GGA-PBE predicts that Li2ScBiS4 (space group C2/m) (remark: without LO-TO splitting) has a highest phonon wavenumber at q = 0 (without LO–TO splitting) of 306 cm^-1.
GGA-PBE predicts that YNbO4 (space group P21) (remark: without LO-TO splitting) has a highest phonon wavenumber at q = 0 (without LO–TO splitting) of 734 cm^-1. Experiment gives YNbO4 (M fergusonite (monoclinic), C2/c) a highest zone-centre phonon of 815 cm⁻¹ (powder, Raman-active modes only, Raman spectroscopy).
GGA-PBE predicts that Ga3AlAs2Sb2 (space group P3m1) (remark: without LO-TO splitting) has a highest phonon wavenumber at q = 0 (without LO–TO splitting) of 315 cm^-1.
GGA-PBEsol gives WMoB2 (space group I-4m2) (remark: without LO-TO splitting) a highest phonon wavenumber at q = 0 (without LO–TO splitting) of 661 cm^-1.